DFT results

r2SCAN on HSE06 geometries predicts that the vacancy-C pair (Vac_N–C_Si) in β-trisilicon tetranitride (charge -2, spin 1/2, on the N site with 3 Si at a mean 1.74 Å, about C1 symmetry, nucleus: N with 2 Si at 1.62 Å, 2.71 Å from the atom with the most spin) (remark: in a test radical the isotropic part was over 25% off the all-electron value) has an a_iso(¹⁴N) of 9.86 MHz and a ¹⁴N anisotropic hyperfine constant b (A∥ = a + 2b) of 1.02 MHz.